Zr2Se [#12] | DFT-r2SCAN | per-atom electron population of the occupied Zr(4d) states 3.1 | occupied Zr 4d band centre relative to E_F -1.72 eV | per-atom electron population of the occupied Se(4p) states 4.5 | occupied Se 4p band centre relative to E_F -4.49 eV
ScGeTe3 [#11] | r²SCAN+rVV10 | intraband plasma frequency 2.28 eV | rms band velocity at the Fermi level 4.05 ×10⁵ m/s | ρ·λ 41.2 ×10⁻¹⁶ Ω m² | minimum plasma frequency 1.05 eV | ω_p,max 3.41 eV | ρ × λ (best axis) 19.4 ×10⁻¹⁶ Ω m²
Ta2NbBe9 [#166] | DFT-r2SCAN | tantalum electric field gradient (V_zz) 9.46 ×10²¹ V/m² | (V_xx − V_yy)/V_zz at the Ta site 0.00 | Ta quadrupolar coupling magnitude 725 MHz | highest pure quadrupole resonance frequency of tantalum 155 MHz | niobium electric field gradient (V_zz) -4.71 ×10²¹ V/m² | (V_xx − V_yy)/V_zz at the Nb site 0.00
Ba8Pd3P [R-3m] | r²SCAN+rVV10 | mean Bader charge on barium atoms 0.84 e | mean Bader charge on palladium atoms -1.62 e | mean Bader charge on phosphorus atoms -1.89 e